Calculations on GaMg₈ in I4/mmm with HSE06 (remark: doubtful: it includes the strain energy of another functional's geometry) yield an energy of formation of -0.02 eV/atom. With PBEsol, we obtain for the (101) surface plane of BaCa in P4/nmm (8.3 Å film) a density of states within about 0.2 eV of the Fermi level of 1.669 states/eV per atom. With PBEsol, we obtain for Al₂As₅BIn₂ in R3m a bulk modulus of 69 GPa. Calculations on gallium(III) nitride with HISS yield a theoretical widest gap near the Fermi level of 4.048 eV and a theoretical gap between filled and empty levels of 4.048 eV. When it is measured, the band gap is 3.3 eV (298 K). Calculations on the N_S defect (5-fold site) in Co₈RhS₈ in I4/mmm (1 in 16) with r2SCAN yield a substitution energy of 2.60 eV. Calculations on the (11-20) surface plane of ilmenite nickel titanium oxide in R-3 (5.0 Å film) with HISS (remark: not the ground state) yield an electron affinity of 3.79 eV. Calculations on the (11-20) surface plane of FeH₆MgRb₂ in P-3m1 (9.0 Å film) with PBEsol yield an electron affinity of 2.03 eV. With r2SCAN+D3(BJ), we obtain for a sheet of InSbTe3 in Pnma (3 layers) a theoretical smallest direct gap of 0.945 eV. With r2SCAN+rVV10, we obtain for the neutral Seᵢ defect in Se₇Ta₂TeW₂ in Pm (24-atom cell) a density of states within about 0.4 eV of the Fermi level of 0.327 states/eV per atom. With HISS+SOC, we obtain for a nanosheet of HfPt₄S₄Se₆ in Cm (1 layer) an electron affinity of 4.47 eV. Calculations on the neutral Va_Y defect (14-fold site) in Ag₂GaInY₄ in R-3m (32-atom cell) with optPBE-vdW yield a density of states within about 0.4 eV of the Fermi level of 0.725 states/eV per atom. With r2SCAN, we obtain for the (11-20) surface plane of BaCo₂F₆ in P-31m (8.0 Å film) an electron affinity of 3.53 eV. With r2SCAN+D3(BJ)-ATM, we obtain for K2VCl3F in Immm (remark: not the ground state) a largest spin moment on one atom of 2.386 μB. With PBEsol, we obtain for C₄Hf₇O₂S₂Zr in Pm an energy of formation of -1.61 eV/atom. Calculations on the Te_Cu defect in wurtz-stannite CdCu₂Se₄Si (1 in 8) with HSE06 yield a lattice constant a of 8.170 Å, a lattice constant b of 6.904 Å, a lattice constant c of 6.687 Å and a change in volume per atom of 3.507 %. Calculations on P substituting for S (site 3 of 5) in Mo4S5Se2Te in P3m1 (1 in 15) with r2SCAN+D3(BJ) yield a lattice constant a of 3.253 Å, a lattice constant c of 25.08 Å and a change in volume per atom of -0.839 %. With HSE06, we obtain for W2MoPd in P4/nmm a theoretical band gap of 0.00 eV. With r2SCAN, we obtain for CrAg3S4 in I-42m a density of states within about 0.4 eV of the Fermi level of 0.409 states/eV per atom, a spin polarisation near the Fermi level of 61.60 % and a largest spin moment on one atom of 1.532 μB. With r2SCAN+D3(BJ)-ATM, we obtain for the (11-20) surface plane of corundum-type vanadium trioxide (7.2 Å film) (remark: doubtful: it includes the strain energy of another functional's geometry) a surface energy of 1.77 J/m2. Calculations on the Fe_Ru defect in O₁₂Ru₂Y₅ in C2/m (1 in 4) with PBEsol (remark: doubtful: two programs disagree under PBEsol) yield a substitution energy of -0.57 eV. Calculations on the (100) surface plane of gamma-tellurium dioxide in P2₁2₁2₁ (8.6 Å film) with r2SCAN yield an electron affinity of 3.89 eV. With r2SCAN, we obtain for Ni₅Pt₃Sn₈ in C2/m a volume of 18.3 Å³/atom. With LAK, we obtain for the (110) surface plane of AsBSi₂ in I-42d (9.0 Å film) (remark: doubtful: it includes the strain energy of another functional's geometry) a surface energy of 1.72 J/m2. Calculations on As₄Mg₂SiSn in I-4 with HISS yield a theoretical band gap of 2.21 eV.